DFT results

| Formula | Space group | Case | Functional | ΔE$_{sub}$ [eV] |
|---|---|---|---|---|
| Ta2Ru3Pd3 | Pmmm | Ni substituting for Pd (next to 2 Pd, 6 Ru and 4 Ta), 1 in 12 | r²SCAN+rVV10 | 0.17 |